First-principles data

crystal; symmetry; method; remark; result
spinel CuRh2S4; -; r2SCAN with the coupling to phonons; -; Sommerfeld constant from r2SCAN with any spin-orbit coupling correction included 19.78 mJ/(mol K²)
ZrRu6P4; P-6m2; r2SCAN; -; total magnetic moment per atom 0.00 μB per atom
Bi2GeTe4; R-3m; Boltzmann equation in r2SCAN+rVV10; -; r2SCAN Boltzmann-equation mean phonon linewidth relative to frequency at 300 K 8.74 %
PSc4Se3; Cmmm; PBEsol; -; average volume per atom 19.3 Å³ per atom
CLa5S4; I4/m; r2SCAN; -; "D_calc 5.59 g/cm³; energy relative to competing phases 14 meV per atom; atomisation energy per atom 5.91 eV/atom; Fermi-level density of states 0.42 per eV per atom"
N5OTi6; C2/m; linear response in r2SCAN; -; total EPC strength 0.89
Ca4Se3; R-3m; r2SCAN+rVV10; -; "modulus of rigidity 25 GPa; Young's modulus 63 GPa"
CaMg3(CO3)4; R32; r2SCAN; without LO-TO splitting; highest-frequency Γ mode without LO–TO splitting 1512 cm^-1